We ran GGA-PBEsol on a Pd cluster of 6 atoms on the Si(111) surface, each top Si site bearing a single CH3 (lowest-energy structure found, unreacted with the surface) (remark: the same calculation in r2SCAN+rVV10 missed its lab check; may include a change of the surface itself; an atom lies within the surface; includes the cost of raising sunken adatoms to the surface; rests on an intact structure that is metastable against reacting with the surface) and found that its cluster binding energy per atom vs. separated adatoms on the surface (positive = bound) is -1.30 eV and its detachment energy of one atom to an isolated adatom is -0.94 eV. When an O atom (neighbours Ga at 1.91 Å (which has 4 O), Zn at 1.97 Å (4 O), Zn at 2.04 Å (4 O), In at 2.32 Å (4 O); 3.29 Å from the defect) at an O vacancy holding one H (charge 0; as H on metal; the missing O was bonded to 1 In, 1 Ga and 1 Zn; nearest metals Zn at 2.1 Å, Ga at 2.2 Å, In at 2.3 Å, Zn at 2.8 Å and In at 3.0 Å) in a-InGaZnO4 (low density, 5.24 g/cc) is calculated with r²SCAN (remark: a learned potential made the glass; this form is never the stable one in HSE06), the l = 0 component of the spin population in the atom's PAW augmentation sphere is 0.012 electrons and the p-orbital spin population in the atom's PAW sphere is 0.061 electrons. When missing oxygen atom in amorphous In-Ga-Zn oxide with In, Ga and Zn in the atomic ratio 1:4:1 (174-atom supercell, sample 3) is calculated with HSE06 (relaxed in HSE06) + transition-state theory with r2SCAN prefactors (remark: a learned potential made the glass; not checked against measurements), the log10 of the defect diffusivity in cm²/s, charge +2, 100 °C is -21.4, the log10 of the defect diffusivity in cm²/s, charge +2, 200 °C is -17.0, the log10 of the defect diffusivity in cm²/s, charge +2, 300 °C is -14.1 and the log10 of the defect diffusivity in cm²/s, charge +2, 400 °C is -12.1. We ran HSE06 on r2SCAN+rVV10 geometries on zinc blende AlN with Zn on 16.7% of the cation sites and Zr on 16.7% of the cation sites (stress-free, one quasi-random Al32Zn8Zr8N48 cell) (remark: this method missed its lab check) and found that its calculated E_g (counting any defect levels) is 2.98 eV. We ran HSE on V_N near the interfaces of Si3N4 on polar-terminated Al0.25Ga0.75N (Si3N4/Al0.25Ga0.75N interface #2 (N-polar, (000-1)), 1.8 Å on the amorphous Si3N4 side, bonded to 3 Si) (remark: one site in one model; a metastable level; the glass itself may hold the carrier; the carrier is trapped on other atoms nearby; this method missed its lab check; includes rebonding) and found that its position of the vertical +1 → 0 level above the top of the valence band of Al0.25Ga0.75N is 4.22 eV, its reorganisation energy released in charge state 0 after vertical charge transition from +1 is 0.99 eV and its configuration coordinate displacement ΔQ for the +1/0 transition is 9.1 amu^½ Å. We ran r2SCAN on r2SCAN+rVV10 geometries on the reaction Si-O + H2O → Si-OH + H-O of one molecule with one Si-O bond in borophosphosilicate glass with a 3:2:14 molar ratio of boron to phosphorus to silicon (model composition Si28B6P4O75) (single 1.62 Å bond picked for low TS energy, attacked Si 4-fold coordinated by O, leaving O 2-fold coordinated by Si, bond angle at that O 144°) (remark: the same calculation in r2SCAN+rVV10 missed its lab check on reaction energies; the glass is a bond-switching model) and found that its overall reaction energy from the free gas molecule and guest-free glass to the product (negative if downhill) is -0.24 eV. We ran HSE on Hf on Mg's site in MgO [Fm-3m] (in its lowest form at each charge) (remark: the supercell may bias an open shell's anisotropy; a charge isn't stable at this strain; not checked against measurements) and found that its E_v-referenced +1/0 charge-state transition energy at +2% biaxial strain in the (001) plane, most favourable orientation is 6.340 eV. When the process BrCl(g) + e⁻ → Br⁺(g) + Cl(g) + 2e⁻ is calculated with PBE0-D3(BJ)//ωB97X-D3(BJ) (remark: not checked against measurements), the 0 K thermochemical threshold energy is 13.99 eV.